First-principles data

cubic Al3Sc (scandium trialuminide) [Pm-3m, no. 221], calcium replacing scandium by r2SCAN → net Bader charge of calcium 1.07 e, Ca magnetic moment 0 μ_B, relaxation volume 8.6 Å3, minimum Ca-Al distance 2.93 angstrom
one Ca atom on suspended single-layer 1T-HfS2 with a closest-spaced pair of V_S, one per face, where the adatom comes to rest by r2SCAN+rVV10 → QB(Ca) 1.42 e, shortest Ca-S distance 2.65 angstrom, shortest Ca-Hf distance 3.37 angstrom
cubic Au (gold) [Fm-3m, no. 225], substitutional Ca solute on the Au site at a coherent (111) twin boundary by r2SCAN (VASP) → Q_Bader(Ca), site nearest the fault plane 1.4 e, minimum Ca–Au separation for the site nearest the fault plane 2.960 angstrom, off-center displacement of Ca at the site closest to the fault plane 0.00 angstrom, Bader charge of Ca far from the fault 1.4 e, minimum Ca–Au distance far from the fault plane 2.952 angstrom, distance of the Ca atom from its ideal site in the bulk-like region far from the fault 0.00 angstrom
one Ca atom on suspended single-layer 1T-PtSe2 with a closest-spaced pair of V_Se, one per face, where the adatom comes to rest by r2SCAN+rVV10 → QB(Ca) 1.48 e, atomic moment of calcium by Hirshfeld analysis 0.00 μ_B, spin moment of the whole cell (N↑ − N↓) 0.0 μ_B, shortest Ca-Pt distance 2.70 angstrom, shortest Ca-Se distance 2.81 angstrom